Simulation summary

r2SCAN+U gives KV<sub>3</sub>O<sub>5</sub> (P2<sub>1</sub>) a mass per unit volume of 4.20 g/cc and a signed distance to the hull of all other phases (positive above) of 4 meV atom⁻¹. r2SCAN+D4 gives ZrH<sub>2</sub>Si<sub>2</sub>O<sub>5</sub> (C2) a mass per unit volume of 2.41 g/cc and a signed distance to the hull of all other phases (positive above) of 189 meV atom⁻¹.